| compound | space group | case | functional | remark | result |
|---|---|---|---|---|---|
| La3Au2Al7 intermetallic | No. 166 | gold-197 Mössbauer spectra | r2SCAN | - | quadrupole splitting (QS) at the Au site -1.65 mm/s; Vzz(Au) -15.6 ×10²¹ V/m²; ηQ(Au) 0.00 |
| AlKP4O12 | No. 12 | at 600 K | r2SCAN | - | phononic part of the thermal conductivity for heat flow along the crystallographic a axis 1.7 W/(m K); phonon thermal conductivity parallel to c 1.7 W/(m K) |
| Ba3AlSb3 | Cmce | - | r2SCAN + SOC | The undoped crystal's own electrons and holes change the coefficient by 10 μV/K or more up to 10¹⁸ per cm³ at 600 K and up to 10¹⁹ at 900 K, and the second set's often at heavier doping and lower temperature too. Those values hang on the gap, and on giving electrons and holes the same relaxation time. r2SCAN usually makes a gap too narrow. HSE06 gives these bands a gap of 0.80 eV | S_undoped(300 K) with DOS scattering -304 μV K⁻¹ |
| Ta3W on top of a-SiO2 | - | - | r2SCAN | a learned potential made the glass | unrelaxed work of adhesion 2.547 J m-2 |
| ZnS (zinc sulfide) | No. 156 | p-type conduction | r2SCAN + SOC | - | thermoelectric power (TEP) at 300 K with doping of 1e+18 per cubic centimetre 558 μV K⁻¹; thermoelectric power (TEP) at 300 K with doping of 1e+19 per cubic centimetre 362 μV K⁻¹; thermoelectric power (TEP) at 300 K with doping of 1e+20 per cubic centimetre 186 μV K⁻¹; thermoelectric power (TEP) at 300 K with doping of 1e+21 per cubic centimetre 63 μV K⁻¹ |
| BiRe2O6 (bismuth rhenium oxide) | No. 15 | - | HSE06 + SOC | - | intrinsic Seebeck coefficient along the least conductive principal axis at 300 K -5 μV K⁻¹; intrinsic Seebeck coefficient along the least conductive principal axis at 600 K 4 μV K⁻¹; intrinsic Seebeck coefficient along the least conductive principal axis at 900 K 10 μV K⁻¹ |
| V6CrNi intermetallic | No. 65 | - | r2SCAN + SOC | - | m_orb(Ni) for M ∥ b 0.020 Bohr magnetons; orbital contribution to the Ni magnetic moment with spins oriented along the c axis 0.021 Bohr magnetons |
| LuTaO4 (lutetium tantalum oxide) | No. 88 | native Ta interstitial (Ta_i), in the growth that favours it most | r2SCAN with HSE06 band edges | further charges may be stable; From another starting structure this defect rearranged the whole cell, so a lower form exists, its energies are upper limits, and its levels may be wrong | E_form (EF at midgap) 0.41 eV |